Task: estimate the vdW-DF3-opt1 result for Ag6AuSc4Zn [#107].
Answer: mean atomic volume 17.9 A^3/atom